Calculated properties

We ran r²SCAN+rVV10 on a (11-20) slab of HfSeS (space group R3m) and found that its γ_surf is 0.87 J/m^2.

When the (010) surface of SrAs2 (space group P21/c) is calculated with r²SCAN+rVV10, the γ_surf is 0.63 J/m^2.

We ran DFT (r2SCAN) on the (331) surface of Ta2WRu (space group Fm-3m) and found that its γ_surf is 3.35 J/m^2.

We ran DFT (r2SCAN) on a (10-10) slab of SrPbHg6Ti8O24 (space group R-3) and found that its γ_surf is 0.99 J/m^2.

When a (311) slab of sulvanite Cu3NbTe4 (space group P-43m) is calculated with DFT (r2SCAN) (remark: may be polar), the γ_surf is 0.54 J/m^2.

When the (010) surface of GaAlS3 (space group Cc) is calculated with DFT (r2SCAN), the γ_surf is 0.49 J/m^2.

When a (102) slab of CdZnIn4Sn2As8 (space group P-4) is calculated with r²SCAN+rVV10, the γ_surf is 0.72 J/m^2.

We ran r²SCAN+rVV10 on a (010) slab of Li2BeSnTe4 (space group Pm) and found that its γ_surf is 0.30 J/m^2.

We ran DFT (r2SCAN) on a (010) slab of Cs2Bi2V2WO12 (space group C2/c) and found that its γ_surf is 0.26 J/m^2.

We ran r²SCAN+U on the (100) surface of Cu2Ta4O11 (space group C2221) and found that its γ_surf is 0.99 J/m^2.

When a (20-21) slab of TiOsP (space group P-62m) is calculated with r²SCAN+rVV10, the γ_surf is 2.16 J/m^2.

When a (111) slab of Rb3KLi2Y2(O2)F10 (space group C2/c) is calculated with r²SCAN+rVV10, the γ_surf is 0.42 J/m^2.